Hf2ZrCo (No. 62)
functional: r²SCAN
interband part of Im ε(ω) at a photon energy of 0.5 eV: 81
interband part of Im ε(ω) at a photon energy of 0.75 eV: 55
interband part of Im ε(ω) at a photon energy of 1 eV: 44
interband part of Im ε(ω) at a photon energy of 1.25 eV: 38
interband part of Im ε(ω) at a photon energy of 1.5 eV: 32
interband part of Im ε(ω) at a photon energy of 2 eV: 23

InTi3S6 (P-3m1)
functional: r²SCAN+rVV10
interband part of Im ε(ω) at a photon energy of 3 eV: 5.5
interband part of Im ε(ω) at a photon energy of 5 eV: 10

Mg5In4 (No. 139)
functional: r²SCAN
interband part of Im ε(ω) at a photon energy of 3 eV: 4.5
interband part of Im ε(ω) at a photon energy of 5 eV: 0.98

Mg2Ir2Al3 (C2/m)
functional: r²SCAN
interband part of Im ε(ω) at a photon energy of 3 eV: 12
interband part of Im ε(ω) at a photon energy of 5 eV: 6.9